Simulation summary

## fragmentation of gaseous Cu(NH3) into Cu⁻ and NH3 upon electron attachment
PBE0-D3(BJ)//ωB97X-D3(BJ) results
remark: not checked against measurements
thermochemical threshold at 0 K: -0.57 eV

## the gas-phase dissociative ionization e⁻ + HfO(OH)2 → Hf(OH)2⁺ + O + 2 e⁻
PBE0-D3(BJ)//ωB97X-D3(BJ) results
remark: not checked against measurements
thermochemical threshold at 0 K: 13.27 eV